Crystal & System & Method & Remark & Decimal log of the ratio of uptake rates on Mo(110) and on OH-terminated Si3N4 at 250 °C & Decimal log of the ratio of uptake rates on Mo(110) and on OH-terminated Si3N4 at 400 °C \\
\hline
Mo(110) (bare) versus β-phase Si3N4(0001) terminated by OH at 6.0 per nm² and NH at 6.0 per nm² & initial uptake of MoCl5 after the inhibitor pyridine (100 Pa; a layer with a one-molecule gap in each cell wherever it stays), P_prec = 10 Pa & transition-state theory on rev-vdW-DF2//r2SCAN+rVV10 (no better than guessing on published processes) & this method missed its lab check on sticking probabilities; first steps on ideal surfaces, not a film's selectivity; the slab has a lower form; this approach missed its lab check on selectivity; uptake on Mo(110) may be too high; uptake on hydroxylated Si3N4 may be too high & 6.5 & 5.9 \\